Simulation summary

a-Ga-Zn-O (cation ratio Ga:Zn = 5:1), Ga atom (bonded to 4 O at 1.84 to 1.87 Å), pristine, quenched model 8 by HSE06 on r²SCAN geometries (remark: such values missed their lab check; a learned potential made the glass) -> quadrupole coupling C_Q of ⁷¹Ga 16.8 MHz
a-In-Ga-O (cation ratio In:Ga = 1:5), Ga atom (bonded to 4 O at 1.84 to 1.91 Å) (the lower in coupling of 2 such), pristine, quenched model 8 by HSE06 on r²SCAN geometries (remark: such values missed their lab check; a learned potential made the glass) -> quadrupole coupling C_Q of ⁷¹Ga -18.2 MHz